rev-vdW-DF2 gives Ge incorporated on the Al sublattice (site 3 of 3) in Al3Ga2In2N7 (No. 8) (1 in 6) (remark: doubtful: it includes the strain energy of another functional's geometry) a ΔE_sub of 3.8 eV. HSE06 predicts that a neutral vacant Ta site (site 2 of 2) in Ta4Hf3C7 (No. 12) (42-atom cell) has a DOS near EF (about ±0.4 eV) of 0.162 states/eV per atom. HISS gives Si incorporated on the C sublattice (site 3 of 3) in Cr2Ti4C3N3 (No. 156) (1 in 12) a M_tot per cell of 15.31 μ_B and a maximum local spin moment of 2.672 μ_B. HSEsol gives a (11-20) film of Sr2AsI (about 9 Å thick (on the ordered crystal's own axes), with N for the outermost As) an EA of 1.4 eV. mBEEF gives Zr incorporated on the Sr sublattice (4-fold site) in Mg2Sr3 (No. 127) (1 in 18) (remark: doubtful: it includes the strain energy of another functional's geometry) a ΔE_sub of 2.2 eV. r2SCAN predicts that a neutral vacant Cu site in AlCu2Pt (No. 123) (32-atom cell) has a DOS near EF (about ±0.4 eV) of 0.345 states/eV per atom. optB88-vdW predicts that RbCs2AsF6(110) (No. 225) (6.6 Å film) (remark: doubtful: it includes the strain energy of another functional's geometry) has a surface energy γ of 0.3 J/m^2. OFR2 gives Ga incorporated on the Al sublattice (site 3 of 4) in Al7Ti3 (No. 2) (1 in 21) (remark: doubtful: it includes the strain energy of another functional's geometry) a ΔE_sub of 0.0 eV. r2SCAN gives CoCrNb (No. 38) a cell length a of 7.984 Å, a lattice parameter b of 4.794 Å and a unit-cell edge length c of 8.162 Å. r2SCAN+rVV10 gives a 2D slab of MoW3S4Te4 (No. 8) (1 layer) a cleavage energy of 0.3 J/m^2. HSE06 gives P incorporated on the C sublattice (next to 3 Si and 1 W) in WSi5C6 (No. 3) (1 in 12) a ΔE_sub of 0.7 eV. vdW-DF predicts that CuLuAs2(100) (No. 129) (7.6 Å film) (remark: doubtful: it includes the strain energy of another functional's geometry) has a surface energy γ of 1.0 J/m^2. r2SCAN predicts that Mg substituting for Ti (site 2 of 2) in Ti2Ir2Co2ZnGa (P-4m2) (1 in 8) has a DOS near EF (about ±0.4 eV) of 0.394 states/eV per atom, an electron spin polarization in an energy window around EF of 22.18 %, a M_tot per cell of 3.468 μ_B and a maximum local spin moment of 1.012 μ_B. r2SCAN predicts that NiUSrBaO6 (No. 216) has a total magnetic moment per atom of 0.2 μB/atom. HSE06 gives PbNi3 (No. 221) (remark: doubtful: the average over energy may be far from the value at the Fermi level itself, and can even change the other way) a DOS near EF (about ±0.4 eV) of 0.571 states/eV per atom. MS-PBEl gives Mg3Si2(100) (No. 96) (7.8 Å film) a work function Φ of 3.7 eV.